## NiSi2 (Fm-3m), randomly placed B atoms on Si sites, 12.1 per 100 lattice sites, or 18% of the Si sites, atoms at rest, averaged over directions
PBEsol + Kubo-Greenwood results
remark: not checked against measurements; over 15% unsure, as the sampled cells differ
electrical resistivity in the T → 0 limit: 40.5 μΩ-cm
residual resistivity per unit defect concentration: 3.4 μΩ cm per % of sites